Calculated properties

HSE06 on r²SCAN geometries gives an O atom (bonded to 1 Ga and 2 Zn; 2.44 Å from the defect) at interstitial H (charge -1; as a hydroxyl; nearest metals Zn at 2.4 Å, Zn at 2.5 Å, Ga at 2.5 Å, Ga at 2.5 Å and In at 2.8 Å) in a-InGaZnO₄ (remark: such values missed their lab check; a learned potential made the glass; metals trap two of the electrons, and in HSE06 such forms are almost never as stable as charge +1; the sign means little, as η is near 1) a quadrupole coupling C_Q of ¹⁷O of -4.46 MHz.
B2GP-PLYP-D3(BJ)//ωB97X-D3(BJ) predicts that the removal of one oxygen atom from an isolated IrOCl molecule to leave IrCl (remark: not checked against measurements) has a bond dissociation energy at 0 K of 5.59 eV.